Computed values

At the HSE06 level, Zr2Co3Si5 (C2/c) shows an electronic DOS in a window of about ±0.4 eV centered on the Fermi energy of 0.210 states/eV per atom, a degree of spin polarisation around EF of 1.69 % and a largest atomic spin magnetic moment of 0.713 Bohr magnetons.
At the HSE06 level, the (101) surface of BaRuP (P4/nmm) (11.2 Å film) (remark: doubtful: it includes the strain energy of another functional's geometry) shows a surface formation energy of 0.9 J/m².
According to r2SCAN, the (110) surface of TiTaW2 (F-43m) (11.2 Å film) has a surface formation energy of 2.7 J/m².
At the PBEsol level, the (100) surface of Ca2CdBi2 (Cmc21) (9.5 Å film) shows an electron affinity (EA) of 3.7 eV.
According to EV93, V6AlN (R-3) has an electronic DOS in a window of about ±0.4 eV centered on the Fermi energy of 0.971 states/eV per atom.
According to PBEsol, the (010) surface of V3C (Pnma) (16.4 Å film) has a surface formation energy of 3.5 J/m².
According to r2SCAN, H2CuSe2O6 (P21/c) (remark: not the ground state) has a unit-cell parameter a of 5.852 Å, a b lattice parameter of 7.328 Å and a unit cell dimension c of 8.575 Å.
According to SCAN, a neutral vacancy on the Ir sublattice (V_Ir) (next to 8 Al and 2 Pt) in Ir2PtCuAl8 (P422) (24-atom cell, from the pure elements) (remark: doubtful: it includes the strain energy of another functional's geometry) has an E_form of 2.5 eV.
At the HSE06 level, GdPdTl (P-62m) shows an electronic DOS in a window of about ±0.2 eV centered on the Fermi energy of 0.465 states/eV per atom, a degree of spin polarisation around EF of -9.60 % and a largest atomic spin magnetic moment of 7.197 Bohr magnetons.
According to HSE03, TaGa2Al (I4/mmm) has an electronic DOS in a window of about ±0.2 eV centered on the Fermi energy of 0.132 states/eV per atom.
At the HSE06 level, Cd2OS (Pmmn) shows a crystal density of 6.431 g/cc, an average nearest-neighbor distance ⟨dNN⟩ of 2.296 Å, a unit-cell parameter a of 3.802 Å, a b lattice parameter of 4.526 Å, a unit cell dimension c of 8.189 Å and a mean shortest distance from Cd to any other atom of 2.234 Å.
At the TASK level, the (101) surface of MgSc3Ni2 (P4/mmm) (9.1 Å film) shows a work function φ of 3.2 eV.
At the PBEsol+SOC level, Co3Si (P63/mmc) shows an electronic DOS in a window of about ±0.4 eV centered on the Fermi energy of 1.366 states/eV per atom.
According to HSEsol+SOC, the (100) surface of Ag2In3Sn2 (C2/m) (8.3 Å film) has a work function φ of 4.1 eV.
At the r2SCAN+SOC level, the (101) surface of Pd3ZnIn2 (P4/mmm) (12.0 Å film) shows a work function φ of 4.3 eV.
At the PBEsol level, the (10-10) surface of SrSn2Se3 (P-3m1) (7.4 Å film) shows a surface formation energy of 0.5 J/m².
According to r2SCAN, the (010) surface of IrNi5 (Amm2) (6.4 Å film) has an average nearest-neighbor distance ⟨dNN⟩ of 2.400 Å, a film thickness t from the outermost nuclear positions of 5.075 Å and a shortest interatomic distance of 2.362 Å.
At the r2SCAN level, a neutral Hf vacancy in Hf3Zr3PdSb2 (P31m) (27-atom cell) shows a maximum host-atom displacement of 0.257 Å.
According to PBEsol, the neutral Mn self-interstitial (Mn_i) in BaMnS2O8 (R-3) (36-atom cell) (remark: doubtful: two programs disagree under PBEsol) has a net μ_spin per cell of 20 Bohr magnetons.
At the SG4 level, Pt8CuAg3Ga4 (Immm) (remark: doubtful: it includes the strain energy of another functional's geometry) shows a heat of formation of -0.4 eV/atom.
According to r2SCAN, Ti-site Hf (Hf_Ti) (site 2 of 2) in Al4Ti3C6 (R-3m) (1 in 12) has an energy of substitution of -0.3 eV.
At the HSE06 level, Nb6Mo5Mn (Immm) shows a calculated VBM–CBM gap of 0.0 eV.
At the r2SCAN level, Pt-site Cr (Cr_Pt) in a sheet of MnPt3O8 (1 in 9) shows a unit-cell parameter a of 6.072 Å, a distance between the outermost atomic planes of 1.960 Å, a ⟨d⟩ from the doped site to its 6 NNs of 1.948 Å and a relative change in area per atom of -1.181 %.
At the TASK level, the (11-20) surface of Ga2Al3As2Sb3 (R3m) (4.2 Å film) shows an electron affinity (EA) of 3.2 eV.